HSE06 on r²SCAN geometries gives an In atom (bonded to 6 O; 2.95 Å from the defect) at interstitial H (charge -1; as a hydroxyl; nearest metals In at 2.2 Å, In at 2.5 Å, Zn at 2.5 Å, In at 2.9 Å and Zn at 3.2 Å) in amorphous InZnO_x (In/Zn = 2/1) (remark: such values missed their lab check, which had only other elements; a learned potential made the glass; it may ionize in a larger cell; metals trap two of the electrons, and in HSE06 such forms are almost never as stable as charge +1) a ¹¹⁵In NQCC (C_Q) of -231 MHz. LAK on r²SCAN geometries gives an In atom (bonded to 5 O and 1 H; to 6 O without the defect; 2.06 Å from the defect) at an O vacancy holding two H (charge 0; as two H on metals; the missing O was bonded to 1 In and 2 Ga; nearest metals Ga at 1.9 Å, Ga at 2.0 Å, In at 2.5 Å, In at 3.1 Å and In at 3.3 Å) in amorphous InGaO_x (In/Ga = 2/1) (remark: such values missed their lab check, which had only other elements; a learned potential made the glass) a ¹¹⁵In NQCC (C_Q) of 100 MHz.